DFT results

HfTiN2 in P4/mmm, #123; r²SCAN; formation energy -1.89 eV per atom
Pd2TiIn in Fm-3m, #225; r²SCAN; formation energy -0.62 eV per atom
Li5MgIn2 in R-3m, #166; r²SCAN; formation energy -0.29 eV per atom
NdCu4Hg in F-43m; GGA-PBEsol; formation energy -0.22 eV per atom
LaHfRh in I4/mmm, #139; r²SCAN; formation energy -0.56 eV per atom
Cd2Ge2AsP3 in C2, #5; r²SCAN+rVV10; formation energy -0.15 eV per atom
perovskite-type PrRh3B; r²SCAN; formation energy -0.72 eV per atom
RbCu2TaTe4 in Ama2, #40; r²SCAN; formation energy -0.56 eV per atom